Relaxed structures from a DFT study of SiH3N(CH3)2 adsorbed on Si-terminated C54-TiSi2(111) precovered with 3.9 (Cp) per nm²

They can include metastable forms and reference structures, such as a clean host or a free molecule. Learned potentials proposed many of the starting structures, and made any amorphous part.

A slab (C35H35Si64Ti32), relaxed in rev-vdW-DF2 with the first 40 atoms held:
166
Lattice="13.9682 0 0 -5.9337 13.0041 0 0 0 25" pbc="T T F"
Si 10.981 0.555 6
Si 1.509 2.181 6
Si 6.006 3.806 6
Si 10.502 5.432 6
Si 1.03 7.057 6
Si 5.526 8.683 6
Si -3.946 10.308 6
Si 0.551 11.934 6
Si 8.08 1.548 6.934
Si -1.392 3.174 6.934
Si 3.104 4.799 6.934
Si 7.601 6.425 6.934
Si -1.871 8.05 6.934
Si 2.625 9.676 6.934
Si 7.122 11.301 6.934
Si -2.35 12.927 6.934
Ti 13.449 0.798 7.256
Ti 3.977 2.423 7.256
Ti 8.473 4.049 7.256
Ti -0.999 5.674 7.256
Ti 3.498 7.3 7.256
Ti 7.994 8.925 7.256
Ti -1.478 10.551 7.256
Ti 3.019 12.176 7.256
Ti 6.051 0.165 8.19
Ti 10.548 1.791 8.19
Ti 1.076 3.416 8.19
Ti 5.572 5.042 8.19
Ti 10.068 6.667 8.19
Ti 0.597 8.293 8.19
Ti 5.093 9.918 8.19
Ti -4.379 11.544 8.19
Si 1.948 1.04 8.512
Si 6.445 2.666 8.512
Si 10.941 4.291 8.512
Si 1.469 5.917 8.512
Si 5.965 7.542 8.512
Si -3.506 9.168 8.512
Si 0.99 10.793 8.512
Si 5.486 12.419 8.512
Si 12.972 2.092 9.443
Si 3.521 3.712 9.446
Si -1.918 11.852 9.446
Si 8.501 0.459 9.46
Si 8.003 5.331 9.456
Si -1.453 6.97 9.452
Si 3.061 8.581 9.459
Si 7.541 10.219 9.457
Si 4.349 1.3 9.721
Si 8.85 2.91 9.734
Si 3.876 6.164 9.725
Si 8.365 7.793 9.744
Si 3.397 11.035 9.73
Si 7.878 12.677 9.708
Si -0.63 4.559 9.752
Si -1.106 9.449 9.767
Si 0.983 7.168 10.52
Si 10.888 0.662 10.572
Si 1.46 2.306 10.552
Si 5.918 3.915 10.575
Si 10.47 5.535 10.591
Si 5.486 8.801 10.595
Si -3.976 10.426 10.57
Si 0.515 12.06 10.552
Ti 1.86 4.781 11.136
Ti -3.128 8.016 11.118
Ti -3.612 12.909 11.101
Ti 6.838 1.533 11.179
Ti 11.337 3.134 11.182
Ti 6.358 6.39 11.188
Ti 1.383 9.659 11.185
Ti 5.868 11.296 11.161
Ti 13.359 0.865 11.885
Ti 3.903 2.486 11.924
Ti 8.357 4.083 11.911
Ti 3.475 7.376 11.896
Ti 2.952 12.239 11.9
Ti -1.093 5.727 12.01
Ti 7.893 8.965 11.997
Ti -1.601 10.612 12.081
Si 8.337 11.512 12.14
Si 4.817 0.113 12.175
Si -0.171 3.377 12.214
Si 4.335 4.99 12.233
Si 8.883 6.564 12.218
Si -0.724 8.27 12.182
Si 3.89 9.868 12.241
Si 9.302 1.724 12.262
Si 1.179 6.961 12.85
Si 1.58 1.862 12.919
Si -3.923 9.947 13.028
Si 0.691 11.646 13.029
Si 11.116 0.285 13.095
Si 6.1 3.464 13.081
Si 10.57 4.94 13.056
Si 5.625 8.335 13.146
H 3.973 2.155 13.978
H 7.847 8.967 14.117
C 2.902 2.18 14.365
C 8.886 9.247 14.504
H -1.673 6.861 14.57
C -1.685 5.781 14.699
H -1.925 11.468 14.731
C -0.578 4.943 14.848
H 0.465 5.237 14.751
C -1.042 10.841 14.836
H 2.75 4.377 14.887
H 9.704 7.189 14.896
H 3.053 8.299 14.917
H -3.27 12.972 14.892
C 11.071 4.992 15.026
H -1.924 8.839 15.028
C -1.036 9.465 15.047
C 0.328 11.335 15.027
C 10.901 0.247 15.071
H 10.576 1.295 15.149
C 6.171 3.477 15.069
C 5.322 8.322 15.114
C 2.564 1.003 15.211
C 2.596 3.347 15.208
H 8.425 11.38 15.157
H 2.909 12.314 15.177
C -1.028 3.663 15.317
H 5.289 4.097 15.295
H 7.782 5.066 15.272
C 3.941 7.838 15.344
C 9.555 8.193 15.277
H 5.485 9.4 15.298
C 0.284 9.064 15.434
C 8.891 10.428 15.402
H 0.516 12.331 15.443
H -0.383 2.812 15.523
C 11.576 3.7 15.452
C 7.48 4.04 15.476
C 1.096 10.178 15.452
C 3.945 12.281 15.509
H 5.323 1.423 15.569
C 6.165 2.111 15.627
H 10.223 5.44 15.552
H 13.072 0.402 15.74
H 0.588 8.046 15.674
H 2.155 10.196 15.697
H 10.953 2.894 15.816
C 6.185 12.883 15.819
C 6.167 7.417 15.918
H 7.245 7.517 16.031
C 7.363 1.885 16.249
C 8.173 3.078 16.158
C 3.99 6.736 16.152
C 2.067 1.462 16.404
C 2.104 2.904 16.408
C 4.52 11.409 16.391
H 3.136 6.143 16.482
C 5.367 6.483 16.517
C 9.954 8.71 16.483
H 9.156 3.194 16.609
C -4.414 10.092 16.555
C 5.911 11.777 16.575
H 7.666 0.969 16.758
H 4.032 10.572 16.891
H 1.697 0.841 17.219
H 1.765 3.535 17.229
H 5.706 5.679 17.17
H 6.616 11.238 17.208
H -3.449 8.179 17.25
H -4.205 10.762 17.389

A slab (C35H35Si64Ti32), relaxed in rev-vdW-DF2 with the first 40 atoms held:
166
Lattice="13.9682 0 0 -5.9337 13.0041 0 0 0 25" pbc="T T F"
Si 10.981 0.555 6
Si 1.509 2.181 6
Si 6.006 3.806 6
Si 10.502 5.432 6
Si 1.03 7.057 6
Si 5.526 8.683 6
Si -3.946 10.308 6
Si 0.551 11.934 6
Si 8.08 1.548 6.934
Si -1.392 3.174 6.934
Si 3.104 4.799 6.934
Si 7.601 6.425 6.934
Si -1.871 8.05 6.934
Si 2.625 9.676 6.934
Si 7.122 11.301 6.934
Si -2.35 12.927 6.934
Ti 13.449 0.798 7.256
Ti 3.977 2.423 7.256
Ti 8.473 4.049 7.256
Ti -0.999 5.674 7.256
Ti 3.498 7.3 7.256
Ti 7.994 8.925 7.256
Ti -1.478 10.551 7.256
Ti 3.019 12.176 7.256
Ti 6.051 0.165 8.19
Ti 10.548 1.791 8.19
Ti 1.076 3.416 8.19
Ti 5.572 5.042 8.19
Ti 10.068 6.667 8.19
Ti 0.597 8.293 8.19
Ti 5.093 9.918 8.19
Ti -4.379 11.544 8.19
Si 1.948 1.04 8.512
Si 6.445 2.666 8.512
Si 10.941 4.291 8.512
Si 1.469 5.917 8.512
Si 5.965 7.542 8.512
Si -3.506 9.168 8.512
Si 0.99 10.793 8.512
Si 5.486 12.419 8.512
Si -1.457 6.95 9.446
Si 7.513 10.22 9.448
Si -1.935 11.834 9.444
Si 8.494 0.458 9.456
Si 12.993 2.086 9.457
Si 3.544 3.693 9.452
Si 8.012 5.343 9.46
Si 3.025 8.583 9.452
Si 4.349 1.287 9.713
Si 8.851 2.911 9.736
Si -0.628 4.547 9.728
Si 3.859 6.159 9.721
Si -1.111 9.397 9.718
Si 3.384 11.054 9.74
Si 8.362 7.805 9.769
Si 7.881 12.68 9.753
Si 1.439 2.285 10.525
Si 0.476 12.07 10.531
Si 10.948 0.682 10.59
Si 5.938 3.916 10.582
Si 10.423 5.535 10.585
Si 0.937 7.161 10.614
Si 5.469 8.784 10.565
Si -3.989 10.423 10.551
Ti 1.861 4.769 11.124
Ti -3.117 8.014 11.145
Ti 1.348 9.674 11.121
Ti -3.603 12.904 11.126
Ti 6.838 1.528 11.189
Ti 11.332 3.16 11.153
Ti 6.351 6.394 11.183
Ti 5.868 11.268 11.185
Ti 3.963 2.504 11.875
Ti 8.391 4.096 11.903
Ti -1.141 5.768 11.894
Ti 3.326 7.323 11.897
Ti -1.531 10.61 11.891
Ti 13.385 0.89 11.997
Ti 2.955 12.211 12.01
Ti 7.918 8.966 12.057
Si 4.781 0.14 12.207
Si 9.367 1.734 12.244
Si -0.22 3.457 12.205
Si 4.339 4.984 12.246
Si 8.833 6.574 12.234
Si 3.82 9.812 12.175
Si 8.349 11.523 12.208
Si -0.594 8.209 12.269
Si 1.681 2.118 12.851
Si -3.805 10.022 12.921
Si 0.604 11.634 12.941
Si 11.131 0.128 13.042
Si 5.522 8.278 12.989
Si 6.132 3.524 13.132
Si 10.623 5.199 13.174
Si 1.14 6.673 13.2
H -1.399 10.549 13.897
C -2.455 10.412 14.32
H 12.772 2.104 14.409
H 7.604 9.902 14.503
H 8.479 0.247 14.595
C 12.792 1.043 14.647
C 7.284 8.886 14.73
H 4.18 11.102 14.749
C 2.266 12.203 14.686
H 2.108 4.056 14.781
H -0.249 5.365 14.82
H 0.984 0.601 14.854
H 10.547 2.653 14.9
H -2.224 8.22 14.876
C 3.103 11.092 14.86
C 0.889 11.75 14.947
H -2.873 12.578 14.851
C -0.05 0.285 14.97
C 11.592 0.26 15.041
C 0.729 5.845 14.984
H 9.172 7.793 15.032
C 5.885 8.502 14.975
C 5.958 3.431 15.12
H 9.151 4.92 15.099
C 10.246 4.869 15.132
C 8.088 7.806 15.093
H 3.782 2.764 15.213
C -2.489 9.223 15.209
C -2.832 11.544 15.192
H 5.814 4.511 15.289
C 1.864 4.968 15.321
H 5.128 9.229 15.277
C 2.317 9.974 15.266
H 0.106 12.428 15.297
C 10.851 3.559 15.414
H 2.681 8.962 15.432
C 0.996 10.373 15.36
H 10.72 0.751 15.488
C 4.811 2.585 15.519
C 7.254 6.769 15.611
C 5.936 7.184 15.564
H 0.146 9.752 15.633
C 7.563 12.087 15.618
C 6.189 12.074 15.683
C 7.118 2.825 15.813
H 8.139 3.199 15.772
H 5.056 6.623 15.877
H 7.6 5.813 15.997
C 0.779 6.923 15.989
H 8.236 11.329 16.012
C 10.929 5.797 16.052
H 0.037 7.713 16.073
H 10.683 6.848 16.169
H 5.59 11.313 16.177
C 5.264 1.575 16.32
C 11.851 3.72 16.337
C 2.555 5.524 16.365
C -3.086 11.059 16.446
C 6.694 1.726 16.504
C -2.883 9.627 16.456
H 12.517 2.943 16.712
C -2.079 5.108 16.74
H 4.655 0.786 16.762
H 3.454 5.111 16.824
C 1.883 6.736 16.779
H 7.323 1.063 17.098
H -3.027 8.983 17.324
H -3.405 11.649 17.306
H -1.381 5.527 17.463
H 2.205 7.386 17.593

A slab (C35H35Si64Ti32), relaxed in rev-vdW-DF2 with the first 40 atoms held:
166
Lattice="13.9682 0 0 -5.9337 13.0041 0 0 0 25" pbc="T T F"
Si 10.981 0.555 6
Si 1.509 2.181 6
Si 6.006 3.806 6
Si 10.502 5.432 6
Si 1.03 7.057 6
Si 5.526 8.683 6
Si -3.946 10.308 6
Si 0.551 11.934 6
Si 8.08 1.548 6.934
Si -1.392 3.174 6.934
Si 3.104 4.799 6.934
Si 7.601 6.425 6.934
Si -1.871 8.05 6.934
Si 2.625 9.676 6.934
Si 7.122 11.301 6.934
Si -2.35 12.927 6.934
Ti 13.449 0.798 7.256
Ti 3.977 2.423 7.256
Ti 8.473 4.049 7.256
Ti -0.999 5.674 7.256
Ti 3.498 7.3 7.256
Ti 7.994 8.925 7.256
Ti -1.478 10.551 7.256
Ti 3.019 12.176 7.256
Ti 6.051 0.165 8.19
Ti 10.548 1.791 8.19
Ti 1.076 3.416 8.19
Ti 5.572 5.042 8.19
Ti 10.068 6.667 8.19
Ti 0.597 8.293 8.19
Ti 5.093 9.918 8.19
Ti -4.379 11.544 8.19
Si 1.948 1.04 8.512
Si 6.445 2.666 8.512
Si 10.941 4.291 8.512
Si 1.469 5.917 8.512
Si 5.965 7.542 8.512
Si -3.506 9.168 8.512
Si 0.99 10.793 8.512
Si 5.486 12.419 8.512
Si 12.967 2.093 9.442
Si 3.512 3.715 9.44
Si -1.451 6.97 9.45
Si -1.918 11.849 9.445
Si 8.496 0.466 9.46
Si 8.004 5.336 9.455
Si 3.059 8.583 9.455
Si 7.542 10.219 9.455
Si 4.34 1.295 9.713
Si 3.871 6.167 9.713
Si 8.364 7.797 9.745
Si 3.399 11.037 9.726
Si 7.877 12.676 9.707
Si 8.849 2.927 9.763
Si -0.629 4.555 9.751
Si -1.104 9.449 9.767
Si 5.933 3.924 10.547
Si 0.984 7.17 10.518
Si 10.892 0.658 10.569
Si 1.444 2.301 10.552
Si 10.488 5.537 10.588
Si 5.482 8.803 10.596
Si -3.975 10.426 10.568
Si 0.514 12.054 10.556
Ti 1.849 4.779 11.126
Ti -3.125 8.015 11.113
Ti -3.614 12.906 11.099
Ti 6.823 1.531 11.174
Ti 11.333 3.128 11.193
Ti 6.346 6.394 11.178
Ti 1.388 9.661 11.186
Ti 5.87 11.294 11.158
Ti 13.356 0.865 11.883
Ti 3.872 2.476 11.908
Ti 3.478 7.382 11.876
Ti 2.957 12.225 11.89
Ti 8.372 4.06 12.032
Ti -1.076 5.731 12.006
Ti 7.891 8.962 12.002
Ti -1.591 10.611 12.081
Si 8.336 11.511 12.141
Si 4.816 0.108 12.168
Si 9.315 1.688 12.242
Si -0.176 3.375 12.221
Si 4.291 5.004 12.199
Si 8.893 6.569 12.19
Si -0.717 8.274 12.176
Si 3.896 9.861 12.252
Si 1.192 6.973 12.846
Si 1.571 1.85 12.922
Si 6.014 3.483 12.974
Si -3.914 9.953 13.022
Si 0.701 11.662 13.041
Si 11.126 0.256 13.101
Si 10.631 4.971 13.063
Si 5.624 8.319 13.157
H 3.987 2.118 13.954
H 7.869 8.956 14.119
C 2.922 2.162 14.354
H -1.629 6.851 14.523
C 8.911 9.237 14.498
H 7.8 5.168 14.596
C 7.539 4.12 14.744
H 0.513 5.232 14.711
C -1.641 5.775 14.676
C -0.527 4.942 14.842
C -1.013 10.822 14.845
H -1.896 11.451 14.753
H 9.473 3.068 14.903
H 2.799 4.36 14.887
H 9.754 7.185 14.855
H -3.255 12.954 14.881
C 8.398 3.043 15.004
C 6.167 3.648 14.999
H 3.078 8.077 14.993
H -1.895 8.818 15.007
C -1.006 9.443 15.032
C 0.357 11.314 15.04
C 10.976 0.208 15.082
C 11.124 5.002 15.07
C 5.342 8.288 15.128
C 2.595 0.985 15.206
H 10.644 1.253 15.189
C 2.648 3.329 15.208
H 8.442 11.359 15.174
H 3.029 12.165 15.171
H 5.356 4.322 15.282
C 9.599 8.182 15.251
H 5.418 9.38 15.287
C -0.965 3.694 15.393
C 4.01 7.708 15.418
C 0.314 9.037 15.412
C 1.127 10.149 15.446
C 8.918 10.409 15.405
C 7.629 1.939 15.467
C 6.293 2.302 15.496
C 4.053 12.211 15.536
H 0.54 12.3 15.482
H -0.312 2.86 15.641
C 11.643 3.741 15.569
H 10.283 5.476 15.587
H 0.617 8.015 15.638
H 8.041 0.973 15.749
H 2.187 10.157 15.689
H 13.14 0.438 15.753
H 5.454 1.678 15.807
C 6.272 12.886 15.835
C 6.277 7.487 15.946
H 7.345 7.673 16.033
H 11.048 2.971 16.053
C 4.165 6.652 16.272
C 2.135 1.445 16.413
C 2.184 2.888 16.418
C 4.653 11.374 16.433
C -3.957 8.691 16.456
C -4.368 10.068 16.546
C 5.569 6.523 16.608
C 6.029 11.792 16.616
H 3.369 6.011 16.653
H 4.189 10.527 16.939
H 1.779 0.825 17.235
H 1.869 3.519 17.25
H -3.375 8.158 17.209
H 5.986 5.779 17.287
H 6.746 11.291 17.266
H -4.152 10.733 17.383

A slab (C35H35Si64Ti32), relaxed in rev-vdW-DF2 with the first 40 atoms held:
166
Lattice="13.9682 0 0 -5.9337 13.0041 0 0 0 25" pbc="T T F"
Si 10.981 0.555 6
Si 1.509 2.181 6
Si 6.006 3.806 6
Si 10.502 5.432 6
Si 1.03 7.057 6
Si 5.526 8.683 6
Si -3.946 10.308 6
Si 0.551 11.934 6
Si 8.08 1.548 6.934
Si -1.392 3.174 6.934
Si 3.104 4.799 6.934
Si 7.601 6.425 6.934
Si -1.871 8.05 6.934
Si 2.625 9.676 6.934
Si 7.122 11.301 6.934
Si -2.35 12.927 6.934
Ti 13.449 0.798 7.256
Ti 3.977 2.423 7.256
Ti 8.473 4.049 7.256
Ti -0.999 5.674 7.256
Ti 3.498 7.3 7.256
Ti 7.994 8.925 7.256
Ti -1.478 10.551 7.256
Ti 3.019 12.176 7.256
Ti 6.051 0.165 8.19
Ti 10.548 1.791 8.19
Ti 1.076 3.416 8.19
Ti 5.572 5.042 8.19
Ti 10.068 6.667 8.19
Ti 0.597 8.293 8.19
Ti 5.093 9.918 8.19
Ti -4.379 11.544 8.19
Si 1.948 1.04 8.512
Si 6.445 2.666 8.512
Si 10.941 4.291 8.512
Si 1.469 5.917 8.512
Si 5.965 7.542 8.512
Si -3.506 9.168 8.512
Si 0.99 10.793 8.512
Si 5.486 12.419 8.512
Si 12.967 2.093 9.442
Si 3.512 3.715 9.439
Si -1.919 11.849 9.445
Si 8.496 0.467 9.46
Si 8.004 5.335 9.455
Si -1.451 6.97 9.45
Si 3.058 8.583 9.455
Si 7.541 10.219 9.454
Si 4.339 1.296 9.712
Si 3.87 6.167 9.713
Si 8.364 7.797 9.744
Si 3.399 11.037 9.726
Si 7.876 12.677 9.706
Si 8.848 2.927 9.763
Si -0.629 4.556 9.751
Si -1.105 9.449 9.768
Si 5.931 3.925 10.546
Si 0.983 7.17 10.518
Si 10.891 0.658 10.569
Si 1.443 2.301 10.552
Si 10.487 5.536 10.588
Si 5.482 8.803 10.595
Si -3.975 10.426 10.569
Si 0.514 12.054 10.556
Ti 1.849 4.78 11.126
Ti -3.126 8.015 11.114
Ti -3.616 12.906 11.098
Ti 6.822 1.531 11.173
Ti 11.332 3.128 11.193
Ti 6.345 6.394 11.177
Ti 1.386 9.661 11.187
Ti 5.869 11.294 11.157
Ti 13.354 0.865 11.883
Ti 3.87 2.476 11.907
Ti 3.476 7.383 11.877
Ti 2.954 12.224 11.891
Ti 8.37 4.06 12.031
Ti -1.077 5.731 12.006
Ti 7.888 8.961 12.001
Ti -1.597 10.61 12.085
Si 8.335 11.51 12.138
Si 4.813 0.109 12.165
Si 9.313 1.688 12.24
Si -0.177 3.376 12.221
Si 4.29 5.004 12.201
Si 8.892 6.569 12.192
Si -0.719 8.274 12.176
Si 3.896 9.862 12.249
Si 1.19 6.974 12.848
Si 1.569 1.85 12.922
Si 6.013 3.481 12.973
Si -3.923 9.948 13.024
Si 0.697 11.663 13.042
Si 11.124 0.26 13.103
Si 10.629 4.972 13.063
Si 5.62 8.317 13.153
H 3.982 2.117 13.955
H 7.853 8.94 14.109
C 2.918 2.164 14.356
H -1.636 6.855 14.524
C 8.89 9.235 14.495
H 7.789 5.165 14.599
C 7.531 4.117 14.745
H 0.508 5.238 14.715
C -1.646 5.778 14.677
H -1.922 11.453 14.731
C -0.531 4.947 14.844
C -1.039 10.826 14.834
H 9.47 3.072 14.902
H 2.801 4.364 14.885
H 9.748 7.194 14.879
H -3.267 12.958 14.887
C 8.394 3.042 15.003
C 6.161 3.639 14.999
H 3.072 8.186 14.98
H -1.919 8.821 15.002
C -1.032 9.448 15.031
C 0.328 11.322 15.04
C 10.957 0.214 15.084
C 11.119 5.004 15.07
C 5.343 8.29 15.125
H 3.022 12.145 15.145
C 2.586 0.991 15.21
H 10.609 1.255 15.183
C 2.646 3.334 15.207
H 8.389 11.357 15.151
H 5.347 4.308 15.283
C 9.577 8.193 15.265
H 5.471 9.375 15.295
C -0.968 3.698 15.394
C 3.984 7.77 15.404
C 0.285 9.047 15.427
C 8.872 10.414 15.395
C 7.63 1.934 15.463
C 6.293 2.291 15.493
C 1.095 10.162 15.464
C 4.04 12.205 15.524
H 0.504 12.311 15.478
H -0.315 2.865 15.642
C 11.639 3.743 15.569
H 10.278 5.477 15.586
H 8.045 0.968 15.742
H 0.589 8.027 15.661
H 2.151 10.175 15.723
H 13.108 0.473 15.785
H 5.455 1.664 15.801
C 6.236 7.436 15.936
C 6.246 12.91 15.854
H 7.312 7.572 16.026
H 11.046 2.971 16.05
C 4.086 6.697 16.247
C 2.125 1.454 16.415
C 2.179 2.896 16.418
C 4.638 11.376 16.43
C 9.967 8.713 16.473
C -4.428 10.087 16.548
H 3.258 6.091 16.616
C 5.48 6.5 16.586
C 6.006 11.813 16.633
H 4.179 10.522 16.928
H 1.768 0.836 17.238
H 1.866 3.53 17.248
H -3.425 8.192 17.238
H 5.858 5.731 17.26
H 6.72 11.322 17.294
H -4.232 10.759 17.384

A slab (C37H44NSi65Ti32), relaxed in rev-vdW-DF2 with the first 40 atoms held:
179
Lattice="13.9682 0 0 -5.9337 13.0041 0 0 0 27.5" pbc="T T F"
Si 10.981 0.555 6
Si 1.509 2.181 6
Si 6.006 3.806 6
Si 10.502 5.432 6
Si 1.03 7.057 6
Si 5.526 8.683 6
Si -3.946 10.308 6
Si 0.551 11.934 6
Si 8.08 1.548 6.934
Si -1.392 3.174 6.934
Si 3.104 4.799 6.934
Si 7.601 6.425 6.934
Si -1.871 8.05 6.934
Si 2.625 9.676 6.934
Si 7.122 11.301 6.934
Si -2.35 12.927 6.934
Ti 13.449 0.798 7.256
Ti 3.977 2.423 7.256
Ti 8.473 4.049 7.256
Ti -0.999 5.674 7.256
Ti 3.498 7.3 7.256
Ti 7.994 8.925 7.256
Ti -1.478 10.551 7.256
Ti 3.019 12.176 7.256
Ti 6.051 0.165 8.19
Ti 10.548 1.791 8.19
Ti 1.076 3.416 8.19
Ti 5.572 5.042 8.19
Ti 10.068 6.667 8.19
Ti 0.597 8.293 8.19
Ti 5.093 9.918 8.19
Ti -4.379 11.544 8.19
Si 1.948 1.04 8.512
Si 6.445 2.666 8.512
Si 10.941 4.291 8.512
Si 1.469 5.917 8.512
Si 5.965 7.542 8.512
Si -3.506 9.168 8.512
Si 0.99 10.793 8.512
Si 5.486 12.419 8.512
Si -1.462 6.955 9.44
Si 7.512 10.224 9.446
Si -1.936 11.84 9.445
Si 8.494 0.457 9.458
Si 12.996 2.088 9.46
Si 3.54 3.699 9.457
Si 8.014 5.345 9.456
Si 3.024 8.589 9.453
Si 4.351 1.291 9.717
Si 8.854 2.911 9.735
Si -0.634 4.552 9.728
Si 3.864 6.159 9.717
Si -1.113 9.406 9.713
Si 3.387 11.055 9.748
Si 8.359 7.808 9.767
Si 7.885 12.685 9.757
Si 1.444 2.292 10.526
Si 0.481 12.062 10.541
Si 10.949 0.685 10.592
Si 5.944 3.917 10.576
Si 10.424 5.537 10.586
Si 0.932 7.163 10.577
Si 5.474 8.79 10.569
Si -3.993 10.433 10.55
Ti -3.129 8.02 11.128
Ti -3.6 12.912 11.133
Ti 6.84 1.528 11.191
Ti 11.33 3.162 11.156
Ti 1.864 4.789 11.164
Ti 6.359 6.394 11.18
Ti 1.359 9.654 11.158
Ti 5.871 11.277 11.188
Ti 3.971 2.507 11.883
Ti 8.393 4.1 11.898
Ti -1.148 5.774 11.895
Ti 3.352 7.325 11.879
Ti -1.546 10.622 11.89
Ti 13.393 0.902 11.999
Ti 2.952 12.205 12.017
Ti 7.917 8.967 12.059
Si 4.789 0.141 12.212
Si 9.365 1.732 12.249
Si -0.231 3.463 12.201
Si 4.347 4.986 12.244
Si 8.841 6.577 12.234
Si -0.645 8.227 12.22
Si 3.839 9.813 12.193
Si 8.35 11.529 12.207
Si 1.68 2.171 12.857
Si -3.812 10.015 12.919
Si 5.535 8.257 12.995
Si 0.598 11.62 12.957
Si 11.13 0.142 13.055
Si 6.149 3.54 13.122
Si 1.124 6.775 13.113
Si 10.617 5.182 13.178
H -1.41 10.535 13.896
C -2.462 10.377 14.326
H 12.718 2.156 14.486
H 7.471 9.964 14.455
H 8.388 0.256 14.635
C 12.777 1.091 14.702
C 7.225 8.933 14.702
C 2.205 12.204 14.727
H 4.154 11.164 14.797
H 0.983 0.716 14.879
H 10.457 2.578 14.924
H -2.187 8.186 14.891
C 3.077 11.121 14.893
H -2.927 12.533 14.852
C 11.604 0.247 15.049
C -0.04 0.359 14.981
H 3.735 2.802 15.016
H 9.02 4.811 14.961
H -0.674 5.04 14.997
H 9.19 7.98 14.988
C 5.859 8.464 14.995
C 0.841 11.705 14.974
C 5.92 3.433 15.105
C 10.109 4.792 15.099
C 1.027 6.539 15.107
C 8.108 7.917 15.068
C -2.458 9.19 15.22
C -2.849 11.504 15.201
H 5.794 4.513 15.285
C 0.36 5.236 15.272
H 5.065 9.149 15.302
C 2.321 9.979 15.288
H 0.033 12.351 15.322
C 4.736 2.593 15.391
H 0.464 7.439 15.394
C 0.988 10.328 15.378
H 10.724 0.675 15.545
C 10.694 3.492 15.459
H 2.73 8.99 15.469
C 7.359 6.842 15.636
C 6.018 7.17 15.617
C 6.247 12.042 15.615
C 7.618 12.109 15.556
C 2.368 6.343 15.689
H 0.157 9.68 15.656
C 7.022 2.781 15.847
C 1.254 4.346 15.813
H 3.127 7.115 15.775
H 8.048 3.141 15.893
H 8.319 11.351 15.9
H 1.059 3.295 16.026
H 7.775 5.925 16.046
H 5.201 6.557 15.99
C 2.493 5.038 16.083
C 10.665 5.735 16.092
H 5.676 11.229 16.057
C 5.12 1.542 16.176
H 10.412 6.788 16.162
H 4.475 0.74 16.537
C 6.534 1.663 16.462
C 11.563 3.667 16.501
H 3.375 4.584 16.532
C -2.837 9.592 16.472
C -3.073 11.019 16.461
H 12.194 2.9 16.949
C 11.534 5.058 16.901
H 7.111 0.956 17.057
H -2.953 8.947 17.343
H -3.392 11.604 17.324
H -1.833 5.489 17.701
H 4.204 10.703 17.931
H 2.096 11.98 17.979
H 12.195 1.024 18.382
H 10.067 2.329 18.48
H 6.191 12.26 18.546
N 10.249 0.226 18.565
Si 3.413 11.753 18.639
H 8.539 1.457 18.738
C 11.669 0.196 18.889
C 9.608 1.466 18.992
H 11.858 0.298 19.978
H 3.148 11.252 20.033
H 9.699 1.632 20.085
